Simulation summary

Calculations on a surface Hf atom (bonded to 6 O, and to N of the adsorbate; 3.2 Å below the adsorbate-free surface's top heavy atom) beside intact adsorbed NEt3 on a-HfO2 (6.7 OH/nm²) (coverage 0.84 per nm²) with r2SCAN+rVV10 (remark: one small patch, and a learned potential made the glass) yield a shortest bond length Hf-O of 2.01 Å, a longest bond length Hf-O of 2.29 Å and a bond length Hf-N (to the adsorbate) of 2.78 Å.